HSE predicts that La2Br5Cl [Pm] has a computed least direct gap of 4.72 eV, a computed band gap with spin-orbit coupling of 4.56 eV and a computed least direct gap with spin-orbit coupling of 4.56 eV.